PBEsol run on InGaO3 [R32], neutral In vacancy, 40-atom cell finished: average outward relaxation of the first-neighbor shell around the defect = 0.149 Å, maximum host-atom displacement = 0.406 Å
PBE run on orthorhombic GeSi2O6 [C222] finished: computed energy gap = 4.36 eV
HSE06 run on wurtzite MgO [P6_3mc], (10-10) slab, thickness t = 11.4 Å finished: electron affinity (EA) = 2.19 eV [expt.: MgO (Fm-3m): electron affinity 0.85 eV]
r2SCAN run on orthorhombic ordered Sc0.5In0.5N [Pmmn], (010) slab, thickness t = 6.9 Å finished: γ_surf = 1.11 J/m^2
PBEsol run on orthorhombic ZnSiN2, (100) slab, thickness t = 7.9 Å finished: ionization energy = 5.65 eV
MS2 run on LaFe2P2, (101) film, about 7 Å thick (on the ordered crystal's own axes), with Bi for the outermost P finished: DOS within ~0.2 eV of E_F = 0.483 states/eV per atom, electron spin polarization in an energy window around E_F = -39.53 %, maximum local spin moment = 2.122 Bohr magnetons
PBE run on monoclinic Mg2CdZnO4 [Cm], neutral Cd on the Zn site (Cd_{Zn}) (site 2 of 2), 32-atom cell, μ_i = μ_i(pure element) finished: energy of formation = 0.76 eV
PBE run on Mg2Zn5O7 [R3m], neutral Li interstitial, 42-atom cell, from the pure elements finished: energy of formation = -0.43 eV